{"compound": "surface-bound Mo(CO)₄ on silicon-terminated Mo₅Si₃(110)", "method": "rev-vdW-DF2", "shortest bond from adsorbate Mo to surface Si [Å]": 2.54, "shortest bond from adsorbate Mo to surface Mo [Å]": 3.08, "shortest bond from adsorbate C to surface Mo [Å]": 2.08, "shortest bond from adsorbate O to surface Mo [Å]": 2.20, "longest Mo-C bond length within the adsorbate [Å]": 2.21, "longest C-O bond length within the adsorbate [Å]": 1.25}
{"compound": "second intermediate in the aqueous cleavage of the Si-Si bond of Si(OH)3-SiH3 (a cluster model of silicon) by NH3", "system": "3 further explicit waters, etchant at 1 mol/L, associative path; at this point: with the bond broken and a new group on the center", "method": "ωB97M-V/SMD//B3LYP-D4", "intrinsic atomic orbital charge on the central Si [e]": 1.93, "intrinsic atomic orbital charge on the leaving Si [e]": -0.24, "Si-N Wiberg bond order (new bond)": 0.52}
{"compound": "H_i near the pseudomorphic Si₀.₅Ge₀.₅/Si(001) interface", "system": "0.0 Å into the Si from interface 1, bonded to 1 Ge + 1 Si at charge +1, bonded to 1 Si at charge -1", "method": "HISS", "remark": "one site in one model; a metastable level in HSE06; the same calculation in HSE06 missed its lab check", "transition level above valence band of Si0.5Ge0.5 (+1/0) [eV]": 0.67, "transition level above valence band of Si0.5Ge0.5 (0/-1) [eV]": 0.22}
{"compound": "3C-SiC", "space_group": "F-43m", "system": "O on C's site next to a vacancy of Si, 3C polytype, charge 0, spin 1, about C3v symmetry", "method": "PBEsol on HSE06 geometries", "net spin on all the C atoms [electrons]": 1.84, "net spin on all the O atoms [electrons]": 0.00, "net spin on all the Si atoms [electrons]": 0.15}
{"compound": "perovskite-phase CaTiO₃", "system": "(001) film at -2% biaxial strain, space group Pm, pseudocubic axes a ≤ b", "method": "GGA-PBEsol", "remark": "not checked against measurements; the cell is polar, so this may be a frozen ferroelectric's response", "ionic polarization from formal charges [μC/cm²]": 15.6}
{"compound": "Al-doped monoclinic Hf₀.₅Zr₀.₅O₂ (P21/c) with Al on 12.5% of cation sites and charge-compensating vacancies on 3.12% of O sites", "system": "clamped to the polar phase's (001) plane at +2% biaxial strain, in its own lowest orientation, one quasi-random Hf14Zr14Al4O62 cell", "method": "r²SCAN+rVV10", "remark": "not checked against measurements", "mean static permittivity (at fixed strain)": 17.9, "static permittivity normal to the film (at fixed strain, with its long axis in the film's plane and its twofold axis in the film's plane)": 19.2, "mean optical permittivity": 4.52, "lowest principal static permittivity (at fixed strain)": 15.7, "middle principal static permittivity (at fixed strain)": 18.4, "highest principal static permittivity (at fixed strain)": 19.7}
{"compound": "bcc Mo(110) / Ti-terminated C49 TiSi2(010) junction", "system": "listed from the bottom up, matched at 9:5 surface cells, strained by up to 1.5%, close-packed rows parallel", "method": "GGA-PBEsol", "remark": "the same calculation in r2SCAN missed its lab check; an idealized interface", "work of adhesion (between the lower Mo and the upper TiSi2) [J/m²]": 4.22}
{"compound": "Al(CH₃)₂Cl adsorbed on the Cl-precovered Al-terminated θ-CuAl₂(001) surface (8.2 Cl atoms/nm²)", "system": "1.46 nm² cell", "method": "rev-vdW-DF2", "remark": "the surface itself rearranges", "net Bader charge on the adsorbate [e]": 0.01, "work function change on adsorption [eV]": -0.01, "highest harmonic wavenumber of the adsorbate [cm-1]": 3028}
{"compound": "Si(100)-(2×1), with one H on each dimer atom", "system": "surface Si atom (bonded to 3 Si, and to Cl of the adsorbate; level with the adsorbate-free surface's top heavy atom) beside the adsorbed product of the step Si-H* + MoCl5 → Si-Cl* + MoHCl4, coverage 0.85 per nm²", "method": "HSE06 ΔSCF on r²SCAN+rVV10 geometries", "remark": "the product may have lower forms", "core-level Si 2p3/2 binding energy (from the vacuum level of the adsorbate-free surface, calibrated to one measured line) [eV]": 104.90, "core-level Si 2p3/2 binding-energy shift (relative to the substrate's own line) [eV]": 0.99}
{"compound": "H-covered Si(001)-2×1, with its top three layers of Ge", "system": "reaction H* + H* → H2(g) (recombinative desorption) with one atom from each of two neighbouring top atoms that aren't dimerised (GeH-H and GeH-H), 2.36 nm² cell", "method": "HSE06-D3(BJ)//r²SCAN+rVV10", "remark": "r2SCAN+rVV10 missed its lab check on barriers; a lower path may exist", "activation barrier [eV]": 2.20, "reverse barrier (from the adsorbed products) [eV]": 2.28}
{"compound": "amorphous SiO₂ with 4.1×10¹⁴ OH/cm²", "system": "reaction O-H* + HfCp(NMe2)3 → O-Hf(C5H5)(NMe2)2* + HNMe2 (HfCp(NMe2)3 = (cyclopentadienyl)tris(dimethylamido)hafnium) at a full inhibitor layer of 1,2,4-triazole (bound by triazole + OH* → C2H2N3* + H2O; 3.4 per nm²), 1.45 nm² cell, gas at 10 Pa", "method": "transition-state theory on rev-vdW-DF2//r²SCAN+rVV10", "remark": "not checked against measurements; a spectator ligand has slipped on or left its metal; from a constrained structure, not a true saddle; one patch of a glass that a learned potential made; the slab has a lower form; with estimated vibrations", "log10 of the net rate per site in s⁻¹, ignoring competing reactions (150 °C)": -17.9, "log10 of the net rate per site in s⁻¹, ignoring competing reactions (250 °C)": -15.4, "log10 of the net rate per site in s⁻¹, ignoring competing reactions (350 °C)": -13.8}
{"compound": "t-phase ZrO₂ (space group P42/nmc) with 37.5 cation% Ti", "system": "stress-free, one quasi-random Zr20Ti12O64 cell", "method": "HSE06", "remark": "not checked against measurements; the tetragonal cell is distorted, and is tetragonal only on average", "mean optical permittivity": 5.04}
{"compound": "a-InGaZnO₄ surface, OH coverage 6.9 nm⁻²", "system": "reaction O-H* + O-SiHCl2* → (O)2SiHCl* + HCl (later ligand exchange; following O-H* + SiHCl3 → O-SiHCl2* + HCl; the grafted Si is bonded to one O of the surface), 1.16 nm² cell", "method": "r²SCAN+rVV10", "remark": "one patch of a glass that a learned potential made; the saddle covers only part of the step", "Bader charge of the reacting O atom at the transition state [e]": -1.34, "Bader charge of the reacting H atom at the transition state [e]": 0.61, "Bader charge of the reacting Si atom at the transition state [e]": 3.07, "Bader charge of the reacting Cl atom at the transition state [e]": -0.78}
{"compound": "zinc-blende GaAs", "space_group": "F-43m", "system": "N on As's site, neutral", "method": "HSE06 (partly with r²SCAN force constants) + T-matrix", "remark": "not checked against measurements", "resonant phonon-scattering frequency [THz]": 3.7}
{"compound": "CH2 adsorbed on Ir(111) precovered with 7.8 CO per nm²", "system": "1.03 nm² cell", "method": "r²SCAN+rVV10//rev-vdW-DF2", "remark": "the same calculation in rev-vdW-DF2 missed its lab check on clean surfaces; the layer rearranges into a higher form than its reference, and a lower one may exist", "formation energy (against CH4(g) and H2(g)) [eV]": 1.02}
{"compound": "a free-standing (111) film of 5 cation layers cut from cubic P-43m ZrO2", "system": "with 2 × (O replaced by 2 F) on each face per 45 Å² cell", "method": "r²SCAN+rVV10", "remark": "not checked against measurements; the film left that phase as it relaxed, and what it became depends on the search; the bare film was held to its symmetry", "energy change from the bare film (per O replaced by 2 F, taking up HF and giving off H2O, negative if favorable) [eV]": -2.320}
{"compound": "GaAl7N8", "space_group": "Cm", "system": "Si on Al's site, an ordered alloy, on the 4b site with 4 N neighbours at a mean 1.89 Å", "method": "r²SCAN", "unpaired electrons (charge +1)": 0.0, "unpaired electrons (charge 0)": 1}
{"compound": "the first intermediate in the aqueous cleavage of the Si-O bond of Si(OH)2-O in the ring Si(OH)2O(SiH2O) (a cluster model of strained SiO2) by acid hydrolysis with H3O⁺", "system": "3 further explicit waters, etchant at 1 mol/L, associative path; at this point: adduct", "method": "ωB97M-V/SMD//B3LYP-D4", "Si-O Wiberg bond order (bond to the leaving group)": 0.59, "intrinsic atomic orbital charge on the central Si [e]": 1.87, "intrinsic atomic orbital charge on the leaving O [e]": -0.99}
{"compound": "a-In-Zn-O (cation ratio In:Zn = 2:1)", "system": "O atom (bonded to 3 In and 1 Zn; 3.58 Å from the defect) at an O vacancy (charge +2; the missing O was bonded to 3 In; nearest metals In at 2.1 Å, In at 2.6 Å, In at 3.4 Å, In at 3.5 Å and In at 3.5 Å)", "method": "LAK on r²SCAN geometries", "remark": "such values missed their lab check; a learned potential made the glass", "quadrupole coupling C_Q of ¹⁷O [MHz]": 4.48}
{"compound": "the reaction WCl5* → WCl4* + Cl* on W(110)", "method": "harmonic transition-state theory on rev-vdW-DF2", "remark": "this method missed its lab check on barriers; it probably has a faster way to split", "log10 of the forward rate constant in s⁻¹ (200 °C)": 11.7, "log10 of the forward rate constant in s⁻¹ (300 °C)": 11.9, "log10 of the forward rate constant in s⁻¹ (400 °C)": 12.0, "log10 of the backward rate constant in s⁻¹ (300 °C, per site at unit coverages)": 4.5, "log10 of the reaction probability per collision from the gas (300 °C)": 0.0}
{"compound": "Gd-doped monoclinic Hf₀.₅Zr₀.₅O₂ (P21/c) with Gd on 6.25% of cation sites and charge-compensating vacancies on 1.56% of O sites", "system": "clamped to the polar phase's (111) plane at +2% biaxial strain, in its own lowest orientation, one quasi-random Hf15Zr15Gd2O63 cell", "method": "GGA-PBEsol", "remark": "not checked against measurements", "mean static permittivity (at fixed strain)": 20.3, "static permittivity normal to the film (at fixed strain, with its long axis at about 55° to the film's normal, its twofold axis at about 55° to the film's normal and the normal within its obtuse angle)": 20.8, "mean optical permittivity": 5.21, "lowest principal static permittivity (at fixed strain)": 17.1, "middle principal static permittivity (at fixed strain)": 21.6, "highest principal static permittivity (at fixed strain)": 22.1}
{"compound": "amorphous HfO2 on amorphous SiO2", "system": "O atom (bonded to 1 Si at 1.64 Å and 2 Hf at 2.19 to 2.22 Å; 4.5 Å from the defect's centre; 0.9 Å into the amorphous HfO2 from the interface) at an O vacancy (charge 0; 3.1 Å into the amorphous SiO2 from the interface) in a stack", "method": "r²SCAN ΔSCF on HSE06 geometries", "remark": "atoms' shifts narrowly missed their lab check; one small model of the interface", "core-level O 1s binding-energy shift (relative to the mean line inside the amorphous HfO2 without the defect) [eV]": 0.89}
{"compound": "amorphous In-Ga oxide (In:Ga = 1:1)", "system": "O atom (bonded to 2 In and 1 Ga; 2.68 Å from the defect) at an O vacancy holding one H (charge +1; as H on metal; the missing O was bonded to 1 In and 3 Ga; nearest metals Ga at 1.8 Å, In at 2.0 Å, Ga at 2.5 Å, Ga at 2.7 Å and Ga at 3.0 Å)", "method": "r²SCAN", "remark": "not checked against measurements; a learned potential made the glass; without the cell's charged background, about 0.2 eV higher per unit of positive charge; with the core hole its sign may differ", "initial-state O 1s binding-energy shift (relative to its element's mean in the defect-free film) [eV]": -0.09, "initial-state O 1s binding-energy shift (relative to the same atom without the defect) [eV]": 0.10}
{"compound": "gaseous MoCl3(NEtMe)", "system": "name: trichloro(ethylmethylamido)molybdenum", "method": "ωB97M-V without VV10//ωB97X-D3(BJ)", "dipole moment [D]": 5.65}